Simulation summary

2H-aluminium nitride, Ag-for-Al substitution (Ag(Al)) by r²SCAN (remark: the spin is unsure) -> m_loc(Ag), q = -1, PAW-sphere projection 0.28 μB
m-hafnium(IV) oxide, Ag-for-Hf substitution (Ag(Hf)) by r²SCAN (remark: the spin is unsure) -> m_loc(Ag), q = -2, PAW-sphere projection 0.47 μB
h-BN (P63/mmc), Ag on B's site by r2SCAN+rVV10 (remark: the spin is unsure; this charge state isn't settled) -> m_loc(Ag), q = 0, PAW-sphere projection 0.29 μB
B1 magnesium monoxide, interstitial Ag atom (Ag(i)) by r²SCAN (remark: the spin is unsure; a lower state may be missing) -> m_loc(Ag), q = 0, PAW-sphere projection 0.16 μB